VCo2Ga3 (space group P4/mmm) was studied in PBEsol+DMFT, where its max. long-lived d moment (PM state) equals 0.311 μB and its largest instantaneous d-electron local moment equals 1.872 μB.

A substitutional I impurity at the Se site (site 6 of 8) in TiVSn2Se8 (space group P1) (1/16 substitution) was studied in PBEsol+DMFT, where its max. long-lived d moment (PM state) equals 1.356 μB and its largest instantaneous d-electron local moment equals 2.184 μB.

Ni2Pt2Al3Si5 (space group Fmm2) was studied in PBEsol+DMFT, where its max. long-lived d moment (PM state) equals 0.024 μB, its largest instantaneous d-electron local moment equals 0.957 μB and its effective mass enhancement equals 1.023.

Within PBEsol+DMFT, MnNi2Zn (space group P4/mmm) is found to have a max. long-lived d moment (PM state) of 3.490 μB and a largest instantaneous d-electron local moment of 3.634 μB.

Within PBEsol+DMFT, the (11-20) surface of MoRuGe (space group P-6m2) (4.2 Å film) is found to have a max. long-lived d moment (PM state) of 0.193 μB, a largest instantaneous d-electron local moment of 1.824 μB and an effective mass enhancement of 1.164.

Y2V2O7 (space group Fd-3m) was studied in PBEsol+DMFT, where its max. long-lived d moment (PM state) equals 0.985 μB and its largest instantaneous d-electron local moment equals 1.522 μB.

Fe2CoB2 (space group P4/mbm) was studied in PBEsol+DMFT, where its max. long-lived d moment (PM state) equals 0.882 μB, its largest instantaneous d-electron local moment equals 1.896 μB and its effective mass enhancement equals 2.306.

Within PBEsol+DMFT, a substitutional F impurity at the O site in Sc2Ti2Sn2O (space group I4/mmm) (1/5 substitution) is found to have a max. long-lived d moment (PM state) of 0.464 μB and a largest instantaneous d-electron local moment of 1.680 μB.

The (001) surface of FeZn2 (space group I41/amd) (16.3 Å film) was studied in PBEsol+DMFT, where its max. long-lived d moment (PM state) equals 1.824 μB and its largest instantaneous d-electron local moment equals 2.178 μB.

Within PBEsol+DMFT, PdNiP(100) (space group P4/nmm) (10.7 Å thin film) is found to have a max. long-lived d moment (PM state) of 0.050 μB, a largest instantaneous d-electron local moment of 1.004 μB and an effective mass enhancement of 1.141.

Within PBEsol+DMFT, HfVPd3Te10 (space group P1) is found to have a max. long-lived d moment (PM state) of 1.174 μB and a largest instantaneous d-electron local moment of 2.144 μB.

Within PBEsol+DMFT, a substitutional H impurity at the N site in epsilon-Mn4N (1/7 substitution) is found to have a max. long-lived d moment (PM state) of 3.862 μB and a largest instantaneous d-electron local moment of 3.954 μB.

Within PBEsol+DMFT, a sheet of Mg2VI6 (space group C2/m) (1 layer) is found to have a max. long-lived d moment (PM state) of 3.019 μB and a largest instantaneous d-electron local moment of 3.108 μB.

Ta3Mo2Fe (space group P4/mmm) was studied in PBEsol+DMFT, where its max. long-lived d moment (PM state) equals 0.529 μB, its largest instantaneous d-electron local moment equals 1.831 μB and its effective mass enhancement equals 1.368.

The (0001) surface of Fe2Co2Al (space group R-3m) (12.3 Å film) was studied in PBEsol+DMFT, where its max. long-lived d moment (PM state) equals 2.676 μB and its largest instantaneous d-electron local moment equals 2.832 μB.

Within PBEsol+DMFT, a substitutional S impurity at the O site in Sr3NiPbO6 (space group R-3c) (1/24 substitution) is found to have a max. long-lived d moment (PM state) of 1.869 μB and a largest instantaneous d-electron local moment of 1.908 μB.

Within PBEsol+DMFT, HfFeNiSi2(100) (space group I-4m2) (5.5 Å thin film) is found to have a max. long-lived d moment (PM state) of 0.926 μB, a largest instantaneous d-electron local moment of 1.888 μB and an effective mass enhancement of 1.726.

A (010) thin film of Nb3Pd (thickness ≈ 9 Å, indexed as {110} in the underlying cubic cell, Zr substituted for the outermost Nb) was studied in PBEsol+DMFT, where its max. long-lived d moment (PM state) equals 0.109 μB, its largest instantaneous d-electron local moment equals 1.750 μB and its effective mass enhancement equals 1.042.

A substitutional Au impurity at the Ni site in HfPt2Ni (space group P4/mmm) (doped with 25% gold) was studied in PBEsol+DMFT, where its max. long-lived d moment (PM state) equals 0.072 μB and its largest instantaneous d-electron local moment equals 1.011 μB.

Cu substituting for Ni (site 3 of 4) in MnFe2Ni3 (space group P4/mmm) (16.7% Cu) was studied in PBEsol+DMFT, where its max. long-lived d moment (PM state) equals 2.398 μB and its largest instantaneous d-electron local moment equals 2.909 μB.

Within PBEsol+DMFT, Mn4GeS8(001) (space group F-43m) (4.6 Å thin film) is found to have a max. long-lived d moment (PM state) of 3.805 μB and a largest instantaneous d-electron local moment of 3.936 μB.

Rb2NiCl5(100) (space group I4mm) (7.0 Å thin film) was studied in PBEsol+DMFT, where its max. long-lived d moment (PM state) equals 1.036 μB and its largest instantaneous d-electron local moment equals 1.383 μB.

Within PBEsol+DMFT, Pd5Ni2 (space group I4/mmm) is found to have a max. long-lived d moment (PM state) of 0.576 μB, a largest instantaneous d-electron local moment of 1.069 μB and an effective mass enhancement of 1.802.

Within PBEsol+DMFT, a neutral Ta-on-Ti antisite in TiTaO4 (space group P21/c) (supercell of 36 atoms) is found to have a max. long-lived d moment (PM state) of 0.924 μB and a largest instantaneous d-electron local moment of 1.391 μB.

Within PBEsol+DMFT, ordered Mg0.5Zn1.5Rh (space group P21/m) is found to have a max. long-lived d moment (PM state) of 0.042 μB, a largest instantaneous d-electron local moment of 0.996 μB and an effective mass enhancement of 1.068.

Within PBEsol+DMFT, CoPdNi4 (space group P4mm) is found to have a max. long-lived d moment (PM state) of 1.535 μB, a largest instantaneous d-electron local moment of 1.855 μB and an effective mass enhancement of 2.960.

A neutral vacant Sn site in MnCo2Sn (space group P4/mmm) (supercell of 32 atoms) was studied in PBEsol+DMFT, where its max. long-lived d moment (PM state) equals 3.618 μB and its largest instantaneous d-electron local moment equals 3.754 μB.

Within PBEsol+DMFT, the (311) surface of VIr3 (space group Pm-3m) (3.4 Å film) is found to have a max. long-lived d moment (PM state) of 0.392 μB, a largest instantaneous d-electron local moment of 1.911 μB and an effective mass enhancement of 1.131.

A substitutional Fe impurity at the Ru site in Ba3CaRu2O9 (space group P-3m1) (doped with 16.7% iron) was studied in PBEsol+DMFT, where its max. long-lived d moment (PM state) equals 2.970 μB and its largest instantaneous d-electron local moment equals 3.216 μB.

Within PBEsol+DMFT, neutral interstitial N in PtNi6Ge (space group P-6m2) (supercell of 24 atoms) is found to have a max. long-lived d moment (PM state) of 0.238 μB and a largest instantaneous d-electron local moment of 1.041 μB.

A neutral vacant W site in WPt2Ni2 (space group C2/m) (supercell of 30 atoms) was studied in PBEsol+DMFT, where its max. long-lived d moment (PM state) equals 0.233 μB and its largest instantaneous d-electron local moment equals 1.053 μB.

Within PBEsol+DMFT, MnPdTe4 (space group P2/m) is found to have a max. long-lived d moment (PM state) of 2.911 μB and a largest instantaneous d-electron local moment of 3.186 μB.